First-principles data

Fe4CoAl2 (R-3m), (11-20) facet by DFT (r2SCAN) -> work function 4.74 eV
HgCd2Se3 (Cc) by r²SCAN+rVV10 -> formation energy -0.56 eV per atom
LuCu4Al8 (I4/mmm) by DFT (r2SCAN) -> volume 14.8 Å³ per atom
PdAsS (P213) by DFT (r2SCAN) -> bulk modulus 110 GPa